DFT results

formula, symmetry, system, functional, calculated band gap [eV]
Ti2PdCu2Zn2, R-3m, "(10-11) surface, 3.6 Å film", HISS, 0.0